Simulation summary

[PBEsol] InGaPoSe2 [Cc] (remark: without LO-TO splitting): top zone-centre optical mode = 258 cm⁻¹
[HSE06] CaMgBiH [P4/nmm] (remark: without LO-TO splitting): top zone-centre optical mode = 766 cm⁻¹